First-principles data

When La substituting for Zr complexed with Ti substituting for Zr in monoclinic zirconium oxide (P2_1/c) (charge 0, spin 1/2, about C1 symmetry, nucleus: Zr with 7 O at 2.02 to 2.36 Å, 2.18 Å from the atom with the most spin) is calculated with HSE06 (remark: a lower, rearranged state exists; the isotropic part is numerically unsure by about 3 MHz; the isotropic part lacks core polarization), the ⁹¹Zr Fermi contact term A_iso is 13.2 MHz.
When Fe substituting for Hf in HfZrO4 (HZO) (Pc) (polar orthorhombic phase, Hf and Zr in alternate (001) planes, charge +1, spin 5/2, about C1 symmetry, nucleus: Zr with 7 O at 2.03 to 2.25 Å, 3.31 Å from the atom with the most spin) is calculated with PBEsol on HSE06 geometries (remark: hardly checked against measurements for such a metal; a lower, rearranged state exists; not a gapped ground state in this method; the isotropic part is numerically unsure by about 3 MHz; the isotropic part lacks core polarization), the ⁹¹Zr Fermi contact term A_iso is -2.69 MHz.